Computed values

Compound; Symmetry; Theory; Electron effective mass along the a axis [m_e]
KVO2(SO4)·H2O; P212121; r2SCAN; 1.2